{"formula": "CrGaSe3", "sg": "Cmc21, No. 36", "xc": "vdW-DF2", "net spin moment [μB/atom]": 0.6}
{"formula": "B2 VRu", "sg": "Pm-3m", "case": "(110) surface, 4.2 Å film", "xc": "hybrid DFT (HSE06)", "work function [eV]": 4.8}
{"formula": "Si4C3Ge", "sg": "Pm", "xc": "DFT (r2SCAN)", "density of states within about 0.4 eV of the Fermi energy [states/eV per atom]": 0.089}
{"formula": "NbCo", "sg": "P63/mmc, No. 194", "xc": "rev-vdW-DF2", "density of states within about 0.4 eV of the Fermi energy [states/eV per atom]": 1.210}
{"formula": "SnGe5C2", "sg": "Pmm2", "xc": "DFT (PBEsol)", "E_f [eV atom⁻¹]": 0.5}
{"formula": "CsCuAs", "sg": "C2/m, No. 12", "xc": "vdW-DF-cx", "remark": "doubtful: it includes the strain energy of another functional's geometry", "E_f [eV atom⁻¹]": -0.3}
{"formula": "Ta4AlC3 MAX phase", "case": "Au-on-Ta substitution (6-fold site), 3.12% Au-doped", "xc": "DFT (PBEsol)", "density of states within about 0.4 eV of the Fermi energy [states/eV per atom]": 0.289}
{"formula": "BaCuGe3", "sg": "I4mm, No. 107", "case": "K-on-Ba substitution, 1 out of 5", "xc": "hybrid DFT (HSE06)", "remark": "doubtful", "ΔE_sub [eV]": 1.6}
{"formula": "Ca4RhAg3(10-10) surface", "sg": "R-3m, No. 166", "case": "7.3 Å thin film", "xc": "DFT (PBEsol)", "remark": "doubtful", "density of states within about 0.2 eV of the Fermi energy [states/eV per atom]": 0.384}
{"formula": "PdNiCu4", "sg": "P4/mmm, No. 123", "xc": "EAM (force field)", "remark": "doubtful: it relaxed to a cell whose proportions differ from the given one's by over 8%", "average volume per atom [Å³/atom]": 12}
{"formula": "Ba2MgSO6", "sg": "Fm-3m", "case": "(110) surface, 5.5 Å film", "xc": "DFT (r2SCAN)", "E_vac − E_CBM [eV]": 2.9}
{"formula": "MnNi3Zn2(10-10) surface", "sg": "P-3m1, No. 164", "case": "3.5 Å thin film", "xc": "DFT (PBEsol)", "surface energy per unit area [J m⁻²]": 2.1}
{"formula": "CsRbMnI6", "sg": "F-43m, No. 216", "xc": "hybrid DFT (HSE06)", "E_f [eV atom⁻¹]": -1.0}
{"formula": "CoSn4(010) surface", "sg": "Ccce, No. 68", "case": "5.7 Å thin film", "xc": "vdW-DF3-opt1", "remark": "doubtful: it includes the strain energy of another functional's geometry", "surface energy per unit area [J m⁻²]": 0.6}
{"formula": "scheelite-type BaMoO4", "case": "Ti-on-Mo substitution, 1 out of 4", "xc": "HISS", "remark": "doubtful", "calculated widest band gap in the vicinity of the Fermi level [eV]": 3.324, "expt.": "undoped BaMoO4 (scheelite, I41/a): optical gap 4.3 eV (powder, solid-state synthesis at 900 C, crystallite size 154 nm, UV-Vis absorption)"}
{"formula": "Sc3TiN4", "sg": "Cmmm, No. 65", "case": "neutral Sc vacancy (site 2 of 2), 32-atom supercell, referenced to the pure elements", "xc": "r²SCAN+D3(BJ)-ATM", "E_f [eV]": 6.1}
{"formula": "cotunnite (PbCl2)", "sg": "Pnma, No. 62", "case": "(110)-oriented surface, 3.6 Å thin film", "xc": "hybrid DFT (HSE06)", "ionization potential (IP) [eV]": 7.2}
{"formula": "Sr2MgAg(110) surface", "sg": "P4/mmm, No. 123", "case": "5.5 Å thin film", "xc": "DFT (PBEsol)", "work function [eV]": 2.5}
{"formula": "LiNbO3-type ZnTiO3", "sg": "R3c", "case": "Ta substituting for Zn, 1 in 8", "xc": "DFT (r2SCAN)", "a [Å]": 5.125, "cell length c [Å]": 13.84, "⟨d⟩ from the doped site to its 6 NNs [Å]": 2.007, "ΔV_atom/V_atom [%]": 1.896}
{"formula": "BaPt2P2", "sg": "I4/mmm, No. 139", "case": "neutral native P interstitial, supercell of 25 atoms", "xc": "HISS", "density of states within about 0.4 eV of the Fermi energy [states/eV per atom]": 0.195}
{"formula": "La2Ni2Sn", "sg": "P4/mbm", "xc": "DFT (PBEsol)", "E_f [eV atom⁻¹]": -0.5}
{"formula": "Ti2RhNiSb2", "sg": "R3m, No. 160", "case": "P-on-Sb substitution (next to 3 Ni, 1 Rh and 6 Ti), 1 out of 8", "xc": "HISS", "spin polarization near E_F [%]": 42.66, "net magnetic moment of the simulation cell (spin only) [Bohr magnetons]": 4, "maximum site-projected spin moment [Bohr magnetons]": 0.987}
{"formula": "CdHgZn3Se5", "sg": "Imm2, No. 44", "xc": "Stillinger-Weber (force field)", "average volume per atom [Å³/atom]": 25}
{"formula": "PdNi2(100) surface", "sg": "Immm, No. 71", "case": "6.5 Å thin film", "xc": "DFT (PBEsol)", "average nearest-neighbor distance [Å]": 2.439, "slab thickness between the outermost nuclei [Å]": 5.229, "min. internuclear distance [Å]": 2.402}
{"formula": "RbF2", "sg": "I4/mmm, No. 139", "xc": "optB88-vdW", "density of states within about 0.4 eV of the Fermi energy [states/eV per atom]": 0.880}
{"formula": "HfW3N2", "sg": "P4mm, No. 99", "xc": "r²SCAN+SOC", "density of states within about 0.4 eV of the Fermi energy [states/eV per atom]": 0.288}
{"formula": "ordered Mg0.75Zn0.25O", "sg": "P-43m, No. 215", "case": "N-on-O substitution, 1 out of 16", "xc": "hybrid DFT (HSE06)", "calculated widest band gap in the vicinity of the Fermi level [eV]": 1.980, "calculated E_gap (HOMO-LUMO) [eV]": 1.251, "net magnetic moment of the simulation cell (spin only) [Bohr magnetons]": 1, "maximum site-projected spin moment [Bohr magnetons]": 0.558}
{"formula": "Y4CuZn2Ga(11-20) surface", "sg": "R-3m, No. 166", "case": "9.9 Å thin film", "xc": "HSE03", "calculated band-gap energy [eV]": 0.0}
{"formula": "SiP", "sg": "R3m, No. 160", "xc": "HLE17", "hole conductivity effective mass (directional harmonic mean) [m_0]": 0.544}
{"formula": "Ba2BiTaO6", "sg": "R-3, No. 148", "case": "Cr-on-Bi substitution, 1 out of 4", "xc": "DFT (r2SCAN)", "ΔE_sub [eV]": -2.2}
{"formula": "Y2CoZn(110) surface", "sg": "P4/mmm, No. 123", "case": "9.6 Å thin film", "xc": "DFT (LDA)", "remark": "doubtful: it includes the strain energy of another functional's geometry", "surface energy per unit area [J m⁻²]": 1.2}
{"formula": "Ru2AlSi", "sg": "P4/mmm", "xc": "rVV10", "remark": "doubtful: it includes the strain energy of another functional's geometry", "E_f [eV atom⁻¹]": -0.6}